Computed values

formula	space group	case	measured	functional	remark	E_form [eV/atom]
Ga6S6Te2Se	C2/m	-	-	HSE06+D3(BJ)	doubtful: it includes the strain energy of another functional's geometry	-0.56
Lu2S2Te	Immm	-	-	SG4	doubtful: it includes the strain energy of another functional's geometry	-1.72
Sr2PdIn2	C2/m	-	-	HSE06 hybrid DFT	doubtful: it includes the strain energy of another functional's geometry	-0.61
US2O9	P-1	-	-	DFT (PBEsol)	-	-1.90
monoclinic Co2 Ge1 Ni2 Pd2 Si2	Pm	-	-	DFT (PBEsol)	-	-0.50
Mg2La8In	C2/m	-	-	rMS-RPBEl	doubtful: it includes the strain energy of another functional's geometry	-0.14
orthorhombic Ag2 Co1 Sc3	Cmmm	-	-	SevenNet-0 (machine-learned potential)	-	-0.33
hexagonal C1 Si3	P-6m2	-	-	r2SCAN meta-GGA	-	0.42
orthorhombic S3 Se1 Zr2	Pmn21	free-standing 2D crystal, 1 ML	-	mBEEF	doubtful: it includes the strain energy of another functional's geometry	-1.65
orthorhombic Au1 Ba3 Rh1 Sr1	Pmm2	-	-	r2SCAN meta-GGA	-	-0.38
rhombohedral S2 Sb2 Te1	R3m	-	-	r²SCAN+D3(BJ)	-	-0.26
CuZnAs	F-43m	-	-	DFT-LDA	doubtful: it includes the strain energy of another functional's geometry	-0.03
triclinic Au1 Ca1 In4 Ir1 Sr1	P1	-	-	PET-OMat-S (machine-learned potential)	-	-0.49
orthorhombic I1 Na1 O3	Pnma	-	formation enthalpy -482 kJ/mol (298 K)	r2SCAN meta-GGA	-	-1.00
trigonal Bi2 Ge2 S5	P-3m1	-	-	HSE06 hybrid DFT	doubtful: it includes the strain energy of another functional's geometry	-0.23
monoclinic Nb1 S6 Sn2	C2/m	-	-	HSE06+D3(BJ)	doubtful: it includes the strain energy of another functional's geometry	-0.74